Calculated properties

Sr$_{3}$WO$_{6}$ (#225), constrained to the Ba$_{3}$WO$_{6}$ lattice; r²SCAN (remark: doubtful); m$_{h}$* (harmonic average over directions) 2.029 m_0
Ge$_{6}$SnSe$_{8}$ (#148); r2SCAN+rVV10; m$_{h}$* (harmonic average over directions) 0.947 m_0
Ca2Zn3S3Te2 (R3m); r²SCAN; m$_{h}$* (harmonic average over directions) 0.342 m_0
InS (#58), +0.5% [001] uniaxial strain; GLLB-SC; m$_{h}$* (harmonic average over directions) 0.822 m_0
NbOBrI$_{2}$ (#12), +0.5% biaxial strain parallel to (010); r2SCAN+D3(BJ); m$_{h}$* (harmonic average over directions) 1.090 m_0; strain energy per atom 0.060 meV/atom; average in-plane normal stress (+ tensile, − compressive) 0.165 GPa
CuGaClBr3 (P1); PBEsol (remark: doubtful); m$_{h}$* (harmonic average over directions) 2.062 m_0
MgCdHg$_{2}$Te$_{4}$ (#160); PBEsol (remark: doubtful: the gap is so narrow that the bands may be inverted); m$_{h}$* (harmonic average over directions) 0.063 m_0
Cs$_{2}$PdTe$_{2}$ (#71); r²SCAN; m$_{h}$* (harmonic average over directions) 0.809 m_0
ScSbSe$_{3}$, isolated sheet, +0.8% equibiaxial in-plane strain; LAK; m$_{h}$* (harmonic average over directions) 0.456 m_0; strain energy per atom 1.026 meV/atom; average in-plane stress (tensile positive) 0.830 N/m
C$_{2}$H$_{6}$Hg (#14); rVV10 (remark: doubtful); m$_{h}$* (harmonic average over directions) 2.115 m_0
Mg2RuH6 (Fm-3m); HSE06 (remark: doubtful); m$_{h}$* (harmonic average over directions) 8.430 m_0
C$_{8}$H$_{8}$I$_{4}$ (#14), +1% [010] uniaxial strain; r²SCAN; m$_{h}$* (harmonic average over directions) 1.287 m_0
Cd$_{2}$Zn$_{4}$S$_{5}$Te (#143), -4.5% biaxial strain parallel to (0001); PBEsol; m$_{h}$* (harmonic average over directions) 0.343 m_0; strain energy per atom 38.61 meV/atom; average in-plane normal stress (+ tensile, − compressive) -6.165 GPa
In$_{3}$GaTeSe$_{3}$ (#160); TM; m$_{h}$* (harmonic average over directions) 0.261 m_0
InAlPAs (#156); PBEsol; m$_{h}$* (harmonic average over directions) 0.179 m_0
GaAl$_{4}$P$_{2}$As$_{3}$ (#160), +3.6% shear, axes [11-20] and [0001]; AK13; m$_{h}$* (harmonic average over directions) 0.344 m_0